{"formula": "GaKSe2", "sg": "I-42d, no. 122", "case": "constrained to the KInSe2 lattice", "xc": "HSE06", "mean distance to the nearest neighbour [Å]": 2.720, "mean distance from the Ga site to its 4 nearest neighbours [Å]": 2.471}
{"formula": "W2TiMoS8", "sg": "Pmm2", "xc": "HSE06", "density of states within about 0.4 eV of the Fermi level [states/eV per atom]": 0.159}
{"formula": "CaGe4O9", "sg": "C2, no. 5", "xc": "MACE-MPA-0 (machine-learned potential)", "volume [Å³ per atom]": 12.6}
{"formula": "PtVTi2N", "sg": "P4/mmm, no. 123", "case": "-1.5% biaxial strain parallel to (110)", "xc": "PBEsol+DMFT", "computed band gap [eV]": 0.00}
{"formula": "IrFe3", "sg": "P4/mmm, no. 123", "xc": "PBEsol", "lattice constant a [Å]": 4.124, "lattice constant c [Å]": 2.884, "density [g/cm³]": 12.18, "mean distance to the nearest neighbour [Å]": 2.516}
{"formula": "Ti3Ta5", "sg": "P4/mmm, no. 123", "xc": "LDA", "density of states within about 0.2 eV of the Fermi level [states/eV per atom]": 1.888}
{"formula": "gamma′-tetracobalt nitride", "case": "uniaxially strained by -1% along [001]", "xc": "PBEsol", "energy relative to the unstrained cell [meV/atom]": 1.225, "uniaxial stress, positive in tension [GPa]": -4.027}
{"formula": "Cu5Cr", "sg": "C2/m, no. 12", "xc": "optB88-vdW", "volume [Å³ per atom]": 12.2}
{"formula": "Ga3PtMg3Ge2", "sg": "P-62m, no. 189", "xc": "SCAN+rVV10", "computed band gap [eV]": 0.00}
{"formula": "CsPbCO3H", "sg": "P-6m2, no. 187", "case": "at 3 GPa", "xc": "PBEsol", "mean electron effective mass [electron masses]": 0.14}
{"formula": "VTa2HfO8", "sg": "C222, no. 21", "case": "at 6 GPa", "xc": "MS2", "density of states within about 0.4 eV of the Fermi level [states/eV per atom]": 0.222, "spin polarisation near the Fermi level [%]": 76.43, "largest spin moment on one atom [μB]": 2.318}
{"formula": "Ni6PdFe2", "sg": "C2/m, no. 12", "xc": "SevenNet-0 (machine-learned potential)", "remark": "without LO-TO splitting", "highest zone-center phonon frequency [cm⁻¹]": 269}
{"formula": "WNiSe4", "sg": "P2/c, no. 13", "xc": "r2SCAN", "volume [Å³ per atom]": 19.2}
{"formula": "InMgCl5", "sg": "Immm, no. 71", "xc": "SevenNet-l3i5 (machine-learned potential)", "formation energy [eV per atom]": -1.29}
{"formula": "RhSrNaF6", "sg": "P312, no. 149", "case": "+2.4% biaxial strain parallel to (0001)", "xc": "PBEsol", "energy relative to the unstrained cell [meV/atom]": 3.155, "mean in-plane stress, positive in tension [GPa]": 1.424}
{"formula": "ordered Cd2PdGa0.5Al0.5", "sg": "P-6m2, no. 187", "case": "-2.4% biaxial strain parallel to (0001)", "xc": "r2SCAN", "strain normal to the (0001) plane [%]": 1.897}
{"formula": "Pt5Rh", "sg": "P4/mmm, no. 123", "case": "+4.5% biaxial strain parallel to (001)", "xc": "r2SCAN", "lattice constant a [Å]": 2.893, "lattice constant c [Å]": 11.06, "density [g/cm³]": 19.35, "mean distance to the nearest neighbour [Å]": 2.744, "shortest distance from Pt to its first shell of neighbours [Å]": 2.717, "longest distance from Pt to its first shell of neighbours [Å]": 2.893}
{"formula": "CIN", "sg": "P4/nmm, no. 129", "xc": "r2SCAN+rVV10", "remark": "doubtful", "mean electron effective mass [electron masses]": 1.32}
{"formula": "rock-salt zirconium(III) nitride", "sg": "Fm-3m, no. 225", "xc": "LAK", "density of states within about 0.2 eV of the Fermi level [states/eV per atom]": 0.337, "mean Fermi velocity [10⁵ m/s]": 10.14}
{"formula": "Co2CaAs2", "sg": "I4/mmm, no. 139", "xc": "HSE06", "net magnetic moment [μB per atom]": 0.36}
{"formula": "AlSc2", "sg": "P6_3/mmc, no. 194", "xc": "r2SCAN", "volume [Å³ per atom]": 21.3}
{"formula": "ordered Hf0.75Ti0.25Pd3", "sg": "P-3m1, no. 164", "xc": "PBEsol", "lowest optical phonon at the zone centre (negative if imaginary) [cm⁻¹]": 71.49}
{"formula": "Sr2TeI2", "sg": "P-3m1", "xc": "rev-vdW-DF2", "computed smallest direct gap [eV]": 3.155}
{"formula": "cadmium hexafluorozirconate", "sg": "R-3, no. 148", "xc": "r2SCAN", "computed band gap [eV]": 6.81}
{"formula": "Al2GaIn3N6", "sg": "P1, no. 1", "xc": "PBEsol", "energy relative to the Pm order with 50% unlike pairs [meV/atom]": 0.059}
{"formula": "TlSe-type In0.5Ga0.5Se", "sg": "I4/mcm, no. 140", "case": "P4/ncc before relaxation", "xc": "PBEsol", "volume [Å³ per atom]": 24.8}
{"formula": "C6H14CuN4O12", "sg": "P-1, no. 2", "xc": "r2SCAN", "largest spin moment on one atom [μB]": 0.728}
{"formula": "Al3Ga2NSb4", "sg": "R3m, no. 160", "xc": "MN15-L", "density of states within about 0.2 eV of the Fermi level [states/eV per atom]": 0.094}
{"formula": "Pd4TiMg", "sg": "Cmmm, no. 65", "xc": "SevenNet-0 (machine-learned potential)", "remark": "doubtful: it relaxed to a cell whose proportions differ from the given one's by over 8%", "formation energy [eV per atom]": -0.63}
{"formula": "ordered In0.5Ga0.25Al0.25Se", "sg": "I-4, no. 82", "xc": "r2SCAN", "hole mass (harmonic mean over directions) [m_e]": 0.513}
{"formula": "Hf6ZrTiN2", "sg": "P4/mmm", "xc": "SevenNet-l3i5 (machine-learned potential)", "lowest optical phonon at the zone centre (negative if imaginary) [cm⁻¹]": 45.99}
{"formula": "AlAgMgSe3", "sg": "Cm, no. 8", "xc": "mBEEF", "formation energy [eV per atom]": -0.93}